First-principles data

Compound & Case & Theory & Remark & Energy of the crystal that it was cut from relative to the bulk monoclinic (P21/c) phase [meV per cation] \\
\hline
free-standing (112) slab of tetragonal (P42/nmc) HfO2 with 8 cation layers & hkl in the 3.6 × 3.6 × 5.2 Å cell setting, NH-for-O substitution at 1 per 36 Å² on each face & r²SCAN on r²SCAN+rVV10 geometries & not checked against measurements & 147.5 \\